First-principles data

ErZnGa [P6₃mc, hexagonal]
functional: PBEsol, Reuss's bound at 300 K
bulk modulus in the Reuss approximation at 300 K calculated with the PBEsol functional: 81.4 GPa

VFeP [Pnma]
functional: PBEsol, Reuss's bound at 300 K
bulk modulus in the Reuss approximation at 300 K calculated with the PBEsol functional: 257.3 GPa

Yb₂Ag₇ [Cmcm, orthorhombic]
functional: PBEsol, Reuss's bound at 300 K
bulk modulus in the Reuss approximation at 300 K calculated with the PBEsol functional: 79.1 GPa

Ni3CdN [Pm-3m]
functional: PBEsol, Reuss's bound at 300 K
bulk modulus in the Reuss approximation at 300 K calculated with the PBEsol functional: 200 GPa

sodium zinc antimonide [P4/nmm, tetragonal]
functional: PBEsol, Reuss's bound at 300 K
bulk modulus in the Reuss approximation at 300 K calculated with the PBEsol functional: 30 GPa

B1 calcium sulfide
functional: PBEsol, Reuss's bound at 300 K
bulk modulus in the Reuss approximation at 300 K calculated with the PBEsol functional: 58.6 GPa
experiment: bulk modulus = 56.7 GPa (oldhamite, XRD under pressure)

zinc-blende aluminum phosphide
functional: PBEsol, Reuss's bound at 300 K
bulk modulus in the Reuss approximation at 300 K calculated with the PBEsol functional: 85 GPa
experiment: bulk modulus = 95 GPa

Lu₄NiGa₁₂ [Im-3m, cubic]
functional: PBEsol, Reuss's bound at 300 K
bulk modulus in the Reuss approximation at 300 K calculated with the PBEsol functional: 84 GPa